Nb on Hf's site next to interstitial N in monoclinic HfO2 (P21/c) (charge -1, spin 1/2, about C1 symmetry, nucleus: O with 1 N at 1.43 Å, 1 Nb at 2.00 Å and 3 Hf at 2.44 to 2.86 Å, part of the defect, 2.0 Å from the atom with the most spin) was studied in r²SCAN on HSE06 geometries (remark: this charge is never the stable one; in a test radical the isotropic part was over 25% off the all-electron value), where its isotropic ¹⁷O hyperfine coupling a equals 0.40 MHz and its axial ¹⁷O hyperfine coupling b (A∥ = a + 2b) equals 2.82 MHz.